1. Cu2GaAlO4 [P-3m1]: PBEsol Hill-averaged shear modulus GH 71.52 GPa, Young's modulus (Voigt–Reuss–Hill average) 188.8 GPa, second-order elastic constant C11 268.3 GPa, second-order elastic constant C12 81.84 GPa, second-order elastic constant C13 104.0 GPa
2. Ga3AlN2P2 [Cm], +0.75% shear strain between [010] and [100]: PET-MAD-S 1.6 (machine-learned potential) energy relative to the unstrained structure 0.108 meV atom⁻¹, tangential stress 0.329 GPa
3. Co2NiAg [F-43m], at 10 GPa: r²SCAN magnetic moment per atom 1.13 μ_B/atom
4. TiW6 [Fmmm]: AM05 mean density of states in a window of roughly ±0.2 eV centred on EF 0.586 states/eV per atom
5. calcium hydride [P4_2/mnm]: r²SCAN energy relative to the Pnma phase 123.3 meV atom⁻¹
6. Co2PdNi2 [R-3m]: SevenNet-l3i5 (machine-learned potential) (remark: without LO-TO splitting) highest phonon wavenumber at q = 0 (without LO–TO splitting) 322 cm^-1
7. ZrSnO4 [Cmmm], -3% biaxial strain in the (010) plane: rigid-ion Morse (force field) (remark: without LO-TO splitting) highest phonon wavenumber at q = 0 (without LO–TO splitting) 980 cm^-1
8. Ga2PSb [R3m], -1.2% biaxial strain in the (11-20) plane: PBE a-axis lattice constant 4.119 Å, c-axis lattice parameter 40.20 Å, mass per unit volume 4.880 g cm⁻³, average nearest-neighbor distance 2.463 Å, shortest bond length from Ga to its first coordination sphere 2.357 Å, distance from gallium to the furthest atom in its first coordination sphere 2.666 Å